{"formula": "MnFeNi2", "sg": "I-4m2", "xc": "PET-OMat-S (machine-learned potential)", "elastic stiffness c44 [GPa]": 133.4, "ν (Hill average)": -0.055, "vL (polycrystal) [km/s]": 4.507, "polycrystalline transverse sound velocity [km/s]": 3.269, "θD from the mean sound velocity [K]": 471.8}
{"formula": "Ni2AuInBi", "sg": "P3m1", "xc": "SevenNet-0 (machine-learned potential)", "elastic stiffness c44 [GPa]": 16.77, "ν (Hill average)": 0.413, "vL (polycrystal) [km/s]": 3.243, "polycrystalline transverse sound velocity [km/s]": 1.247, "θD from the mean sound velocity [K]": 158.2}
{"formula": "ordered Hf0.5Zr0.5Si0.5Ge0.5O4", "sg": "I-4", "xc": "DFT (PBEsol)", "elastic stiffness c44 [GPa]": 78.57, "max. Γ phonon freq. (computed cell) [cm^-1]": 837.6, "ΔH_mix relative to HfZrGe2O8 (I-4) and HfZrSi2O8 (I-4) [meV per atom]": 5.174, "ν (Hill average)": 0.319, "vL (polycrystal) [km/s]": 7.301, "polycrystalline transverse sound velocity [km/s]": 3.764}
{"formula": "HfZr5N6", "sg": "P-6m2", "xc": "MACE-MPA-0 (machine-learned potential)", "elastic stiffness c44 [GPa]": 114.8, "ν (Hill average)": 0.249}
{"formula": "Lu4IrCuZn2", "sg": "R-3m", "xc": "DFT (PBEsol)", "elastic stiffness c44 [GPa]": 40.11, "ν (Hill average)": 0.293, "vL (polycrystal) [km/s]": 3.643, "polycrystalline transverse sound velocity [km/s]": 1.970, "θD from the mean sound velocity [K]": 244.6}
{"formula": "AlGaSb2", "sg": "P3m1", "xc": "DFT (PBEsol)", "elastic stiffness c44 [GPa]": 22.99, "ν (Hill average)": 0.266, "vL (polycrystal) [km/s]": 4.324, "polycrystalline transverse sound velocity [km/s]": 2.440, "θD from the mean sound velocity [K]": 263.5}
{"formula": "Nb3W2Mo", "sg": "P3m1", "xc": "MACE-MPA-0 (machine-learned potential)", "elastic stiffness c44 [GPa]": 111.8, "ν (Hill average)": 0.365, "vL (polycrystal) [km/s]": 5.574, "polycrystalline transverse sound velocity [km/s]": 2.569, "θD from the mean sound velocity [K]": 335.5}
{"formula": "LaPtGa", "sg": "P-62m", "xc": "PET-MAD-S 1.6 (machine-learned potential)", "elastic stiffness c44 [GPa]": 40.28, "max. Γ phonon freq. (computed cell) [cm^-1]": 159.0, "ν (Hill average)": 0.351, "vL (polycrystal) [km/s]": 3.417, "polycrystalline transverse sound velocity [km/s]": 1.635, "θD from the mean sound velocity [K]": 195.4}
{"formula": "CsMgBr3 (cesium magnesium tribromide)", "sg": "R-3m", "xc": "SevenNet-0 (machine-learned potential)", "elastic stiffness c44 [GPa]": 5.55, "max. Γ phonon freq. (computed cell) [cm^-1]": 253.7, "ν (Hill average)": 0.301, "vL (polycrystal) [km/s]": 2.576, "polycrystalline transverse sound velocity [km/s]": 1.374, "θD from the mean sound velocity [K]": 141.2}
{"formula": "Ca2MgP2O8", "sg": "R-3m", "xc": "DFT (PBEsol)", "elastic stiffness c44 [GPa]": 7.44, "max. Γ phonon freq. (computed cell) [cm^-1]": 1149, "ν (Hill average)": 0.400}
{"formula": "RhCo", "sg": "P6_3/mmc", "xc": "MACE-MPA-0 (machine-learned potential)", "elastic stiffness c44 [GPa]": 92.78, "ν (Hill average)": 0.281, "vL (polycrystal) [km/s]": 6.011, "polycrystalline transverse sound velocity [km/s]": 3.317, "θD from the mean sound velocity [K]": 468.9}
{"formula": "ordered VSn0.75Ge0.25H", "sg": "P-6m2", "xc": "MACE-MPA-0 (machine-learned potential)", "remark": "doubtful: it relaxed to a cell whose proportions differ from the given one's by over 8%", "elastic stiffness c44 [GPa]": 48.75, "max. Γ phonon freq. (computed cell) [cm^-1]": 1375, "ΔH_mix relative to VSnH (P-6m2) and VGeH (P-6m2) [meV per atom]": 11.27}